Computed values

At the HISS level, Cl3 Fr2 I2 Na3 (Cm) shows a formation energy referenced to the C2/m phases of Fr₂Na₃I₅ and Fr₂Na₃Cl₅ of 14.65 meV per atom.

According to HSE06 hybrid DFT, Cl4 Fr2 I1 Na3 (Cm) has a formation energy referenced to the C2/m phases of Fr₂Na₃I₅ and Fr₂Na₃Cl₅ of 15.02 meV per atom.